First-principles data

Formula, Space group, Functional, Result
C₇H₁₁NO₃S, "Cc, monoclinic", r²SCAN+rVV10 shifted to the HSE06 gap, static index of refraction (electronic only) 1.65; electronic dielectric constant 2.72; refractive index at a wavelength of 589 nm 1.66; zero-frequency electronic birefringence Δn(0) 0.025; optical birefringence at 589 nm 0.026; V-number 70
PbMo₂O₁₁Se₂, "P1̄, triclinic", r²SCAN+rVV10, effective hole mass along a direction 2 degrees from the crystallographic b axis 1.6 m0; hole effective mass along a direction 18° from [101̄] 3.5 m0; hole effective mass along a direction 16° from [11̄1] 16 m0